Calculated properties

Compound; Symmetry; Functional; Result
KCu2SnF8; P-1; r2SCAN+U; "main component Vzz of the EFG tensor at K -2.78 ×10²¹ V/m²; quadrupole asymmetry parameter for potassium 0.92; magnitude of CQ(K) 4.05 MHz; frequency of the uppermost K NQR line 2.29 MHz; main component Vzz of the EFG tensor at Cu -6.80 ×10²¹ V/m²; quadrupole asymmetry parameter for copper 0.98"
VMo; Imma; r2SCAN; "hyperbolic window width 0.00 eV; average interband ε₂ between 800 and 2500 nm 54"